| Compound | System | Method | Remark | Infrared intensity gained (per cell, as that of one line of the same height) [km/mol] |
|---|---|---|---|---|
| alpha-cristobalite SiO2 (101) surface carrying 4.9 × 10¹⁴ single silanols/cm² | gain peak (mostly the Mo-N stretch of N bonded to C and Mo) in the infrared difference spectrum (after less before, reacting groups only, field normal to the surface, 20 cm-1 line width) of the step O-H* + Mo(NtBu)2(NMe2)2 → O-Mo(NtBu)2(NMe2)* + HNMe2, 1.6 nm² supercell | r2SCAN+rVV10 | not checked against measurements; the product may have lower forms | 4.7 |
| Si(100)-(2×1), with one NH2 and one H on each dimer, and every NH2 on the same side of the row | gain peak (mostly the scissor of NH2 bonded to Hf and Si) in the infrared difference spectrum (after less before, reacting groups only, field normal to the surface, 20 cm-1 line width) of the step N-H* + HfCl4 → N-HfCl3* + HCl, 1.2 nm² cell | r2SCAN+rVV10 | not checked against measurements; this method's intensities are noisy on Si and Ge, and weak ones by twofold or more; the product may have lower forms | 1.7 |